Computed values

Task: estimate the AM05 result for the (0001) surface plane of low quartz (silicon(IV) oxide) (10.9 Å film).
Answer: E_vac − E_CBM 4.68 eV
Experimentally, SiO2 (amorphous) has an electron affinity of 0.9 eV (300 K, approximate).

Q: What does DFT-PBE give for the (11-20) surface plane of ordered In0.8Ga0.2P [No. 160] (4.2 Å film)?
A: The E_vac − E_CBM is 3.60 eV.

Task: estimate the HSE06@PBE result for a 2D form of 3R-gallium monoselenide (1 layer).
Answer: E_vac − E_CBM 3.45 eV
Experiment gives GaSe (phase not stated) an electron affinity of 3.35 eV.

Task: estimate the HSE06@PBE result for the (11-20) surface plane of dicesium oxide [No. 166] (10.7 Å film).
Answer: E_vac − E_CBM 1.39 eV
In the lab, Cs2O (R-3m) shows an electron affinity of 0.6 eV (approximate).